crystal  symmetry  case  functional  remark  result
Na2In2GeSe6  Cc  -  r2SCAN+rVV10  -  hydrogenic donor binding energy 67.4 meV; donor Bohr radius 12.2 angstrom; total (electronic + ionic) dielectric constant ε0 for screening of a point charge 8.9
Ti4CuN2  Cmcm  neutral N vacancy, N-rich  r2SCAN  -  defect formation energy 4.48 eV
KO7V3  Pmmn  -  r2SCAN  the magnetic order is undecided  largest local moment 0.64 μB; saturation magnetization 0.00 T; energy of the lowest non-ferromagnetic order relative to the ferromagnetic state -1 meV per magnetic atom
GeSiTe3  R-3  neutral Ge vacancy  r2SCAN+rVV10  -  ΔM_tot per vacancy 0.00 μB
AlSSi  R-3m  -  HSE06  -  volume per atom 23.1 Å^3/atom
Ca3CuPd  P21/m  -  r2SCAN  -  volume per atom 25.9 Å^3/atom
arsenolite (As4O6)  -  I replacing O (I_O)  the study of a defect in HSE06 (with r2SCAN+rVV10's lattice and size correction)  -  HSE06 donor ionization energy 2.58 eV; defect acceptor charge transition level (CTL) relative to EV from the HSE06 hybrid functional 2.92 eV; deepest defect energy level above the VBM or below the CBM, whichever is closer (DFT-HSE06) 2.58 eV
AlFeMn  P63/mmc  (21-30) surface  r2SCAN  perhaps lowered by a distortion  E_surf 2.05 J m-2
Al2Fe3Ge  C2/m  -  r2SCAN+rVV10  -  formation energy -0.08 eV atom⁻¹
MgSe2Zn  Pmn21  -  r2SCAN+rVV10  -  bulk modulus B0 58 GPa
O4PbPt2  P-1  (10-1) surface  r2SCAN  -  E_surf 1.13 J m-2
FeMgO4Si  Pnma  -  r2SCAN+U (on a learned potential's structures, which DFT didn't relax again where its forces were small, with any size correction from that potential's own relaxations)  -  diffusion barrier of interstitial copper along the most favourable path 0.811 eV
InO4W  P-1  (100) surface  r2SCAN  -  E_surf 0.03 J m-2
HfTa2Si6  C222  (100) surface  r2SCAN  -  vacuum work function 4.11 eV
Y8Ni8RuBi7  F-43m  -  r2SCAN  -  net magnetization 0.00 μB per atom
HoO4V  I41/a  -  TASK  4f levels left out  calculated min. direct gap minus Eg (TASK mGGA) 0.00 eV
GeNiSb  Pbca  -  r2SCAN+rVV10  -  formation energy -0.16 eV atom⁻¹
CuGaSeTe  I212121  P replacing Te (P_Te)  a hydrogen-like model (on r2SCAN+rVV10's band mass)  a hydrogen-like estimate  acceptor ionization energy 0.03 eV; depth of the defect's deepest level from the nearer band edge 0.03 eV
Ag2HgS2SnTe2  C2  -  a search for surface states (r2SCAN+rVV10)  a narrow gap among heavy atoms, without spin-orbit coupling  calculated in-gap extent of unoccupied surface states below the bulk CBM 0.00 eV; calculated band gap narrowing due to occupied surface states 0.00 eV; calculated portion of the bandgap spanned by surface states 0.00 eV
rutile (O2Ti)  -  -  DD-r2SCANH  -  DD-r2SCANH minimum direct gap minus fundamental gap 0.00 eV
BaCaSi  Pnma  Zn in an interstitial position (Zn_i)  r2SCAN, against HSE06's band edges  -  donor energy level below the bottom of the conduction band 0.02 eV; depth of the defect's deepest level from the nearer band edge 0.15 eV
Al6La4O15  C2/c  (001) surface  r2SCAN  -  E_surf 1.12 J m-2
Ge3In2Mg3  Pnma  -  r2SCAN  -  net magnetization 0.00 μB per atom
Mn3Sn2  Pnma  (011) surface  r2SCAN  -  vacuum work function 4.27 eV
Li2O2Pt  Immm  (011) surface  r2SCAN  -  E_surf 0.65 J m-2
BPt24Zr8  P4mm  no spin  r2SCAN  -  volume per atom 16.1 Å^3/atom
MoO4Tm  C2/c  (11-1) surface  r2SCAN  -  E_surf 1.18 J m-2
CY3  R-3m  -  r2SCAN+D4  -  formation energy -0.26 eV atom⁻¹
Ba4O6Zr  R-3c  Sc replacing Ba (Sc_Ba)  the study of a defect in HSE06 (with r2SCAN's lattice and size correction)  -  HSE06 donor ionization energy 0.48 eV; deepest defect energy level above the VBM or below the CBM, whichever is closer (DFT-HSE06) 0.48 eV
Sr2FeO4  I4/mmm  -  r2SCAN  -  area fraction of {001} facets in the Wulff shape 39.5 %
AsScSe  Pnma  -  DD-RSH-CAM with spin-orbit coupling  -  calculated bandgap 0.33 eV
GaNi24O72Sr23  P1  -  PBEsol  -  volume per atom 11.9 Å^3/atom